DFT results

α-cristobalite SiO$_{2}$(101) surface with 4.9 single silanol groups per nm², band of the antisymmetric C-H stretch of CH3 bonded to C (12 modes per cell) at the reacting site after the step O-H* + Mo(NtBu)2(NMe2)2 → O-Mo(NtBu)2(NMe2)* + HNMe2, 1.6 nm² cell by rev-vdW-DF2 (remark: such values missed their lab check in r2SCAN+rVV10; the product may have lower forms) => harmonic wavenumber (intensity-weighted mean) 3016 cm-1
hydroxylated α-Al2O3(0001), with 15.3 bridging OH per nm², band of the bend of OH bonded to two Al (the highest in wavenumber of 4 such; one mode per cell) at the reacting site after the step O-H* + O-MoF5* → (O)2MoF4* + HF (earlier: MoF6 binds at O-H and loses F as HF), 1.4 nm² cell by GGA-PBEsol (remark: such values missed their lab check in r2SCAN+rVV10; the product may have lower forms) => harmonic wavenumber 1063 cm-1
Si(001)-2×1 with adsorbed H on all spectator sites, band of the bend of GeH bonded to Ge and Si (the lower in wavenumber of 2 such; one mode per cell) at the reacting site after the step GeH3* → GeH* + H2(g) (at the two atoms of one dimer (Ge-GeH3 and Ge-H)), 2.4 nm² cell by rev-vdW-DF2 (remark: the product may have lower forms) => harmonic wavenumber 454 cm-1
hydroxylated m-HfO$_{2}$(001) (7.6 μ-OH per nm²), band of the O-H stretch of OH bonded to two Hf (4 modes per cell) at the reacting site before the step O-H* + HfCl4 → O-HfCl3* + HCl, 1.1 nm² cell by GGA-PBEsol (remark: such values missed their lab check in r2SCAN+rVV10) => harmonic wavenumber (intensity-weighted mean) 3712 cm-1